{"formula": "Cd2OTe", "sg": "I-42d", "xc": "HSE06", "calculated band gap [eV]": 0.44}
{"formula": "CuC5", "sg": "#63", "xc": "r2SCAN+rVV10", "calculated band gap [eV]": 0.00}
{"formula": "monoclinic tungsten(IV) oxide", "xc": "r2SCAN+rVV10", "calculated band gap [eV]": 0.00}
{"formula": "Pd5Te3", "sg": "C2", "xc": "r2SCAN+rVV10", "calculated band gap [eV]": 0.00}
{"formula": "PdCoS2", "sg": "#5", "xc": "r2SCAN", "calculated band gap [eV]": 0.00}
{"formula": "Ca3YAlTi3O12", "sg": "P1", "xc": "B3LYP", "calculated band gap [eV]": 4.51}
{"formula": "W3PtCaO12", "sg": "#148", "case": "start: HSE06", "xc": "GW (G₀W₀@HSE06)", "calculated band gap [eV]": 5.00}
{"formula": "Ta3GaO9", "sg": "#38", "case": "treated as non-magnetic", "xc": "r2SCAN", "calculated band gap [eV]": 2.15}